Calculated properties

- BaCl2 (space group P-62m), -2% uniaxial strain along [0001]: PBE0@PBE calculated smallest direct gap 6.500 eV
- chromium diantimonide (CrSb₂) (space group Fdd2, no. 43), (010) biaxial strain, ε_∥ = +3%, ε_⊥ = 0: PET-OMat-S (machine-learned potential) energy relative to the unstrained cell 14.61 meV/atom, mean in-plane stress, positive in tension 3.265 GPa
- SrCaTi₂O₆ (space group P4mm, no. 99), (001) in-plane biaxial strain of +3.6%: MACE-MPA-0 (machine-learned potential) volume 12.6 Å³/atom
- NaCo₂BiO₆ (space group P4mm, no. 99): PBE+U lattice constant a 5.186 Å, lattice constant c 4.745 Å